Computed values

When GaAl3As2Sb2 (P3m1) is calculated with DFT (PBEsol), the formation enthalpy is -0.21 eV atom⁻¹.

When InGa3P2Sb2 (R3m) is calculated with PET-OMat-S (machine-learned potential), the formation enthalpy is -0.15 eV atom⁻¹.